First-principles data

- ZrO<sub>2</sub> + 3.12 at.% Sr (cation basis), orthorhombic Pbca, antipolar, with 1.56% of O sites empty to balance the dopant charge, ε<sub>xx</sub> = ε<sub>yy</sub> = +1% referred to the polar phase's (111) plane, this phase's own lowest-energy orientation, one SQS realization, Zr<sub>31</sub>SrO<sub>63</sub>: r²SCAN+rVV10 mean Bader charge of Sr 1.60 e, mean Bader charge of Zr 2.69 e, mean Bader charge of O -1.35 e
- single gas-phase pair of neutral Si and Au atoms, spin-polarized (unrestricted), lowest state found: scalar-relativistic r²SCAN net number of unpaired spins (1.2 Å apart) 1, net number of unpaired spins (1.3 Å apart) 1, net number of unpaired spins (1.4 Å apart) 1, net number of unpaired spins (1.5 Å apart) 1, net number of unpaired spins (1.6 Å apart) 1, net number of unpaired spins (1.8 Å apart) 1
- the reaction SiCl2I2* → SiCl2I* + I* on Ru/Si-terminated CsCl-type RuSi(110): optB88-vdW//rev-vdW-DF2 (remark: not checked against measurements) reaction energy (each species adsorbed separately) -1.77 eV
- IrAl in Pm-3m, F migration by the interstitial mechanism: r²SCAN+rVV10 + harmonic transition-state theory on rescaled r²SCAN geometries and vibrations (remark: not checked against measurements; the real crystal is probably full of vacancies, unlike this ideal one; most of the impurity would be trapped at vacancies, so a measured diffusivity would be lower) log10 of the diffusivity in m²/s (100 °C) -13.4, log10 of the diffusivity in m²/s (400 °C) -10.5, log10 of the diffusivity in m²/s (800 °C) -9.2, activation energy of diffusion (Arrhenius slope at 400 °C) 0.47 eV, log10 of the diffusion prefactor D0 in m²/s (400 °C) -7.0
- NiAl(110) (clean surface), C atom (bonded to O and Ni, and to Ni of the surface; one of 2 alike) of intact adsorbed Ni(CO)4, adsorbed at an areal density of 1.08/nm²: r²SCAN on r²SCAN+rVV10 geometries (remark: partly dissociated, with a bond stretched by over 18%; at best metastable, as a reacted form is lower) Bader charge of C (ground state) 0.80 e, Bader charge of C (with the core hole, counting its charge) 0.08 e, adsorbate's gain of Bader electrons with the core hole (which overstates the charge transfer) 1.09
- amorphous SiO<sub>2</sub> surface with a coverage of 4.1 OH/nm², etch step (*O)2SiCl2 + HCl(g) + H2O(g) → (*O)SiCl3 + *OH + H2O(g) (HCl breaking the Si-O back bond, with H2O as the proton's relay; once the site has reacted with 1 HCl), attack on the 1.61 Å bond of the Si with pre-reaction bonds to O (1.60, 1.61 Å) and Cl (2.02, 2.04 Å), in a cell of 1.45 nm²: r²SCAN+rVV10 (remark: one patch of a glass that a learned potential made; one site of one small amorphous model; the surface is metastable, as it has a lower form) zero-point correction to the activation barrier (from the adsorbed state) 0.07 eV, zero-point correction to the transition-state energy (relative to the separated reactants) 0.21 eV, zero-point correction to the co-adsorption energy of both molecules before reaction 0.14 eV, zero-point correction to the reaction energy (from the separated reactants to the separated products) 0.12 eV
- binding of C<sub>5</sub>H<sub>7</sub>NO<sub>4</sub>²⁻ to [Cu(H<sub>2</sub>O)<sub>4</sub>]⁺ in water to give [Cu(C<sub>5</sub>H<sub>7</sub>NO<sub>4</sub>)(H<sub>2</sub>O)]⁻ and 3 H<sub>2</sub>O, ligand, in any protonation state: L-glutamate: r²SCAN-D4/SMD//B3LYP-D4 with no outer waters (remark: the same calculation in ωB97M-V/SMD missed its lab check; the method's mean absolute error on like measurements is 8.8 log units) log10 of the binding constant at 25 °C 15.9
- OH-terminated amorphous HfO<sub>2</sub> (6.7 OH nm⁻²), (cyclopentadienyl)tris(dimethylamido)hafnium adsorbed on a full inhibitor layer of bis(dimethylamino)dimethylsilane (bound by SiMe2(NMe2)2 + H* → SiC4H12N* + C2H7N; 1.7 per nm²), 1.19 nm² surface unit cell, gas-phase pressure of 10 Pa: transition-state theory on ωB97M-V//r²SCAN+rVV10 (remark: not checked against measurements; one patch of a glass that a learned potential made; with estimated vibrations) log10 of the equilibrium fractional coverage by the intact molecule, ignoring reactions (250 °C) -7.2